Simulation summary

According to r²SCAN, NaAlTe2 (space group I4/mcm) has a magnetic moment per atom of 0.00 μB/atom.
At the PBEsol level, LaBe2Al (space group R3m) shows a magnetic moment per atom of 0.00 μB/atom.
According to LDA, SrBi2Te4 (space group R-3m) has a magnetic moment per atom of 0.00 μB/atom.
According to r²SCAN, LiPdCu6 (space group I4/mmm) has a magnetic moment per atom of 0.00 μB/atom.
According to r²SCAN, BaLaAl2O6 (space group P4/mmm) has a magnetic moment per atom of 0.10 μB/atom.
At the r²SCAN level, Zr3In2Pb3C2 (space group R-3m) shows a magnetic moment per atom of 0.00 μB/atom.
At the r2SCAN+rVV10 level, ZnBeTe2 (space group I-42d) shows a magnetic moment per atom of 0.00 μB/atom.
At the rev-vdW-DF2 level, AsTeI (space group P3m1) shows a magnetic moment per atom of 0.00 μB/atom.
According to PBEsol, YZnAl (space group P-62m) has a magnetic moment per atom of 0.00 μB/atom.
At the r²SCAN level, CaCu2 (space group P6/mmm) shows a magnetic moment per atom of 0.00 μB/atom.
According to r2SCAN+rVV10, La4Zn3As8 (space group P-42m) has a magnetic moment per atom of 0.00 μB/atom.
At the r²SCAN level, LaTiN2 (space group P4/nmm) shows a magnetic moment per atom of 0.00 μB/atom.
At the r²SCAN level, YCuZnSb2 (space group P3m1) shows a magnetic moment per atom of 0.00 μB/atom.
According to r²SCAN, Zn2AuAlSe4 (space group I-4) has a magnetic moment per atom of 0.00 μB/atom.
At the r2SCAN+rVV10 level, NaSbTe2 (space group R-3m) shows a magnetic moment per atom of 0.00 μB/atom.
According to r²SCAN, K3InAl4Te8 (space group Cc) has a magnetic moment per atom of 0.00 μB/atom.